Simulation summary

At the DFT-r2SCAN level, a neutral Ge vacancy (VGe) in Ca8Mg7Ge9O32 [P1, triclinic] (germanium chemical potential at its upper limit) shows a formation energy of -0.83 eV.

According to DFT-r2SCAN, a neutral O vacancy (VO) in strontium metaniobate [P21/c, monoclinic] (oxygen chemical potential at its upper limit) has a formation energy of 5.83 eV.

At the DFT-r2SCAN level, a neutral Al vacancy (VAl) in Ti6AlC4 [Cmcm, orthorhombic] (aluminum chemical potential at its upper limit) shows a formation energy of 2.11 eV.

At the DFT-r2SCAN level, a neutral Fe vacancy (VFe) in MnFeRh2 [Fm-3m, cubic] (iron chemical potential at its upper limit) shows a formation energy of 3.13 eV.

According to DFT-r2SCAN, a neutral N vacancy in Hf12Mo4N15 [P4/mmm] (N-rich) has a formation energy of 0.74 eV.

According to DFT-r2SCAN, a neutral O vacancy (VO) in AgPaO3 [Pnma, orthorhombic] (oxygen chemical potential at its upper limit) has a formation energy of 4.38 eV.

At the r2SCAN+rVV10 level, a neutral Sb vacancy (VSb) in OsPt2Sb2As2Te2 [Pca21, orthorhombic] (antimony chemical potential at its upper limit) shows a formation energy of 3.55 eV.

At the DFT-r2SCAN level, a neutral Cu vacancy (VCu) in KCuTiSe2S [Cmcm, orthorhombic] (copper chemical potential at its upper limit) shows a formation energy of 0.83 eV.

At the DFT-r2SCAN level, a neutral O vacancy in Ta2Te2O11 [P21/c] (O-rich) shows a formation energy of 2.36 eV.

According to DFT-r2SCAN, a neutral Co vacancy (VCo) in MnCoRhSb [F-43m, cubic] (cobalt chemical potential at its upper limit) has a formation energy of -0.33 eV.

According to r2SCAN+U, a neutral Ni vacancy (VNi) in Li3NiFeSc3O8 [P2, monoclinic] (nickel chemical potential at its upper limit) has a formation energy of -0.69 eV.

At the DFT-PBEsol level, a neutral Ti vacancy (VTi) in Ti7AgGa2 [P4/mmm, tetragonal] (titanium chemical potential at its upper limit) shows a formation energy of 1.89 eV.

According to DFT-r2SCAN, a neutral O vacancy in Mn3Nb8O16 [Cm] (O-rich) has a formation energy of 5.34 eV.

At the DFT-r2SCAN level, a neutral S vacancy in Ca4Sc7HfZr4AsS23 [P1] (S-rich) shows a formation energy of 3.90 eV.

At the DFT-HSE06 level, a neutral O vacancy in AgCuAl2O4 [P-6m2] (O-rich) shows a formation energy of 4.84 eV.

At the DFT-r2SCAN level, a neutral In vacancy (VIn) in La3IrIn5 [P-62m, hexagonal] (indium chemical potential at its upper limit) shows a formation energy of 1.55 eV.

According to DFT-r2SCAN, a neutral N vacancy in MgScHfN3 [P3112] (N-rich) has a formation energy of 3.68 eV.

At the DFT-r2SCAN level, a neutral O vacancy (VO) in Al4O3(AsO4)2 [P-1, triclinic] (oxygen chemical potential at its upper limit) shows a formation energy of 2.45 eV.

At the DFT-r2SCAN level, a neutral O vacancy (VO) in Ca3HfZrO7 [P21, monoclinic] (oxygen chemical potential at its upper limit) shows a formation energy of 6.99 eV.

At the r2SCAN+U level, a neutral O vacancy (VO) in K2MnAs2O7 [P-421m, tetragonal] (oxygen chemical potential at its upper limit) shows a formation energy of 2.13 eV.

According to r2SCAN+rVV10, a neutral Pr vacancy (VPr) in Pr8O7Br8 [P-4m2, tetragonal] (praseodymium chemical potential at its upper limit) has a formation energy of 4.21 eV.

At the r2SCAN+rVV10 level, a neutral Te vacancy (VTe) in La4GaTe3 [P2/c, monoclinic] (tellurium chemical potential at its upper limit) shows a formation energy of 4.66 eV.

At the DFT-r2SCAN level, a neutral Mg vacancy (VMg) in MgZn2S3 [Cmc21, orthorhombic] (magnesium chemical potential at its upper limit) shows a formation energy of 6.16 eV.

At the DFT-r2SCAN level, a neutral In vacancy (VIn) in Zr7RhInAl [P4/mmm, tetragonal] (indium chemical potential at its upper limit) shows a formation energy of 3.83 eV.

At the r2SCAN+rVV10 level, a neutral Te vacancy (VTe) in Ba3Si2Te2 [P2/c, monoclinic] (tellurium chemical potential at its upper limit) shows a formation energy of 4.41 eV.

According to DFT-r2SCAN, a neutral Ni vacancy in Co7Ni3 [Amm2] (Ni-rich) has a formation energy of 1.71 eV.

According to DFT-r2SCAN, a neutral Al vacancy (VAl) in Pm8Al3N6 [P-3m1, trigonal] (aluminum chemical potential at its upper limit) has a formation energy of 1.08 eV.

According to r2SCAN+rVV10, a neutral Ag vacancy (VAg) in La3AgSb2Te2 [Cc, monoclinic] (silver chemical potential at its upper limit) has a formation energy of 0.04 eV.

According to DFT-r2SCAN, a neutral S vacancy (VS) in K2Li2BaNiAs2S2 [Pmma, orthorhombic] (sulfur chemical potential at its upper limit) has a formation energy of 5.02 eV.

At the DFT-r2SCAN level, a neutral N vacancy (VN) in Sr2TaN3 [C2/c, monoclinic] (nitrogen chemical potential at its upper limit) shows a formation energy of 3.75 eV.

According to DFT-r2SCAN, a neutral Hf vacancy in Hf2Sn [P63/mmc] (Hf-rich) has a formation energy of 1.00 eV.

At the r2SCAN+U level, a neutral Ni vacancy in PbNi37O38 [R-3] (Ni-rich) shows a formation energy of 0.74 eV.